First-principles data

Compound; System; Functional; Remark; log rate (base 10, s⁻¹ per free site) with the gas at 1 Torr as the initial state, at 200 °C; log rate (base 10, s⁻¹ per free site) with the gas at 1 Torr as the initial state, at 300 °C; log rate (base 10, s⁻¹ per free site) with the gas at 1 Torr as the initial state, at 400 °C; log10 k_ads→TS (k in s⁻¹) at 100 °C; log10 k_ads→TS (k in s⁻¹) at 200 °C; log10 k_ads→TS (k in s⁻¹) at 300 °C
amorphous Ta₂O₅ with a surface OH concentration of 4.7 per nm²; "reaction O-AlEt2* + H2O → O-AlEt(OH)* + C2H6 (co-reactant's ligand exchange; following O-H* + AlEt3 → O-AlEt2* + C2H6; the grafted Al is bonded to one O and one OH of the surface), slab model with a 1.27 nm² lateral cell"; transition-state theory on r2SCAN+rVV10; "this method missed its lab check on barriers; a lower path may exist; one patch of a glass that a learned potential made"; 1.5; 1.7; 1.7; 1.0; 3.5; 5.1